Simulation summary

Formula & Space group & Theory & Result \\
\hline
tetragonal ReAlGe & P4/nmm, #129 & TASK & computed band-gap energy 0.54 eV \\
orthorhombic Mn₃Fe & Immm, #71 & r2SCAN & mean imaginary relative permittivity ε″ due to interband transitions in the 800–2500 nm range 43.9; average C_abs/V of a small sphere in water (λ = 700–1350 nm) 3.2 μm² per μm³; average C_abs/V of a small sphere in water (λ = 400–700 nm) 11.7 μm² per μm³ \\